Computed values

At the r2SCAN meta-GGA level, Nb in Fddd shows a density of states N(E) averaged over approximately E_F ± 0.2 eV of 1.060 states/eV per atom and a ⟨v_F⟩ of 5.846 10⁵ m/s.

According to r2SCAN meta-GGA, TaRuFeZn in F-43m has a crystallographic density D_x of 12.10 g/cm^3, a mean nearest-neighbour distance of 2.619 angstrom, a lattice constant a of 6.049 angstrom and a mean distance d_avg of the 8 nearest atoms from the Fe site of 2.619 angstrom.

According to rVV10, S₇SeSn₃Zr in P3m1, #156 has a frequency of the lowest Γ-point optical mode (negative values denote imaginary frequencies) of 19.00 cm^-1.

According to rVV10, B₄NbTi in Pmmm, #47 (1/1 superlattice) has a density of states N(E) averaged over approximately E_F ± 0.4 eV of 0.264 states/eV per atom.

At the r2SCAN meta-GGA level, Ag₂CrInO₄ in C2/m, #12 (remark: not the ground state) shows a bulk modulus B_0 of 142 GPa.

At the r2SCAN meta-GGA level, B19 PtTi ((001) biaxial strain, ε = +2%) shows a density of states N(E) averaged over approximately E_F ± 0.2 eV of 0.935 states/eV per atom, a ⟨v_F⟩ of 3.397 10⁵ m/s, a strain energy of 14.66 meV per atom and a mean biaxial stress (tension positive) of 7.141 GPa.

According to DFT (PBEsol), YAsO3 in R3m (remark: without LO-TO splitting) has a highest-frequency Γ mode without LO–TO splitting of 725 cm^-1.

At the PET-MAD-S 1.6 (machine-learned potential) level, CaLaLiS₃ in C2/m, #12 shows an atomic volume of 23 A^3/atom.

At the MS0 level, F₆LiMoRb₂ in Fm3̄m, #225 shows a net spin moment of 0.3 μ_B/atom.

At the HSE06 hybrid DFT level, Ca₂RhSi in Amm2, #38 shows a calculated band gap of 0.0 eV.

At the r2SCAN meta-GGA level, NOP in P3₂, #145 shows a static dielectric constant of 7.

At the DFT (PBEsol) level, PtCo2Cu3 in P-6m2 shows an E_form of 0.1 eV atom⁻¹.

According to DFT (PBEsol), Rb4SSe in P4/mmm has a calculated direct gap E_g,dir of 1.886 eV.

According to r²SCAN+D3(BJ), BeFH in I2₁2₁2₁, #24 ((100) biaxial strain, ε = -3%) (remark: without LO-TO splitting) has a highest-frequency Γ mode without LO–TO splitting of 2047 cm^-1.

According to r2SCAN meta-GGA, Heusler Co2MnSb in Fm-3m has a crystallographic density D_x of 9.180 g/cm^3, a mean nearest-neighbour distance of 2.587 angstrom, a lattice constant a of 5.973 angstrom and a mean distance d_avg of the 8 nearest atoms from the Sb site of 2.587 angstrom.

At the PET-MAD-S 1.6 (machine-learned potential) level, CsTlZrF6 in P312 shows an isotropic shear modulus μ (Hill approximation) of 6.12 GPa, a VRH Young's modulus of 16.26 GPa, a C11 of 39.40 GPa, a C12 of 28.38 GPa, a C13 of 11.27 GPa and a C33 of 10.35 GPa.

According to HSE03, CuInSn in R3̄m, #166 has a calculated band gap of 0.0 eV.

At the SG4 level, AsGa₃InSb₃ in Pm, #6 shows an atomic volume of 28 A^3/atom.

According to DFT (PBEsol), CaKP in P4/nmm, #129 has a frequency of the lowest Γ-point optical mode (negative values denote imaginary frequencies) of 79.12 cm^-1.

According to r²SCAN+SOC, Ga₃In₃P₄Sb₂ in Cm, #8 (remark: doubtful: it includes the strain energy of another functional's geometry) has an E_form of -0.3 eV atom⁻¹.

According to PET-OMAD-S (machine-learned potential), perovskite F₃KZn ((001) biaxial strain, ε = +1.5%) has a strain energy of 2.612 meV per atom and a mean biaxial stress (tension positive) of 2.023 GPa.

At the PBEsol+SOC level, AgIn₃La₂ in P3m1, #156 shows a density of states N(E) averaged over approximately E_F ± 0.2 eV of 0.272 states/eV per atom.

According to DFT (PBEsol), CaPt₃SrZn in R3m, #160 (at 15 gigapascals) has an atomic volume of 17 A^3/atom.

At the HSE06 hybrid DFT level, BaCa₂P₂ in P3̄m1, #164 shows an atomic volume of 31 A^3/atom.

At the PBEsol+D3(BJ) level, Ga2TeSSe in Cc shows a calculated band gap of 1.5 eV.

According to MACE-MPA-0 (machine-learned potential), CoRu₃Sn₈ in P422, #89 has a frequency of the lowest Γ-point optical mode (negative values denote imaginary frequencies) of 66.59 cm^-1.

According to DFT (PBEsol), BaPtGa3 in I4mm has a product of resistivity and electron mean free path in the ab plane of 10.75 10⁻¹⁶ Ω m², a ρλ figure of merit for c-axis transport of 23.27 10⁻¹⁶ Ω m², a Poisson's ratio (Voigt–Reuss–Hill average) of 0.312, an aggregate compressional wave velocity V_P of 3.665 km/s, a transverse sound velocity v_t of the polycrystalline aggregate of 1.916 km/s and an elastic Debye temperature θ_D of 230.4 K.

According to HSE06 hybrid DFT, CuAg2SnTe4 in I-42m has a calculated band gap of 0.0 eV.

At the WC level, TiAu4 in I4/m (-0.75% uniaxial strain along [100]) shows a calculated band gap of 0.0 eV.

According to DFT (PBEsol), InNiSi₂Y in I4̄m2, #119 has a frequency of the lowest Γ-point optical mode (negative values denote imaginary frequencies) of 88.72 cm^-1.

At the TPSS level, Mg6CuGa2 in P-62m (remark: doubtful: it includes the strain energy of another functional's geometry) shows an E_form of -0.1 eV atom⁻¹.

At the DFT (PBEsol) level, Al₃As₅BSb in R3m, #160 shows a calculated band gap of 0.0 eV.